[PBE0-D3(BJ)//ωB97X-D3(BJ)] electron-induced dipolar dissociation of gaseous WSCl4 into S⁻ and WCl4⁺ (remark: not checked against measurements): 0 K thermochemical limit for the reaction = 10.02 eV
[r2SCAN-D4//ωB97X-D3(BJ)] dissociative attachment process e + Si(O)H2 → H + Si(O)H⁻ in the gas phase (remark: not checked against measurements): 0 K thermochemical limit for the reaction = 1.52 eV
[B2GP-PLYP-D3(BJ)//ωB97X-D3(BJ)] BH(OH)⁺ + OH + 2e⁻ channel in electron ionization of gas-phase BH(OH)2 (remark: not checked against measurements): 0 K thermochemical limit for the reaction = 13.23 eV
[ωB97M-V//ωB97X-D3(BJ)] gas-phase dissociative electron attachment e⁻ + BCl(NMe2)2 → BCl(NMe2) + NMe2⁻ (remark: not checked against measurements): 0 K thermochemical limit for the reaction = 4.37 eV
[ωB97M-V//ωB97X-D3(BJ)] gas-phase dissociative electron attachment e⁻ + As(vinyl) → As + C2H3⁻ (remark: not checked against measurements): 0 K thermochemical limit for the reaction = 2.18 eV
[ωB97M-V//ωB97X-D3(BJ)] gas-phase dissociative electron attachment e⁻ + ScCl2(OMe) → ScCl2 + OCH3⁻ (remark: not checked against measurements; unsure, as CCSD(T) disagrees): 0 K thermochemical limit for the reaction = 3.51 eV
[ωB97M-V//ωB97X-D3(BJ)] gas-phase dissociative ionization e⁻ + Si(allyl)(OMe)3 → Si(OMe)3⁺ + allyl + 2 e⁻ (remark: not checked against measurements): 0 K thermochemical limit for the reaction = 9.48 eV
[CCSD(T)//ωB97X-D3(BJ)] dissociative attachment (e + GaO → Ga + O⁻, gas phase) (remark: not checked against measurements): 0 K thermochemical limit for the reaction = 2.75 eV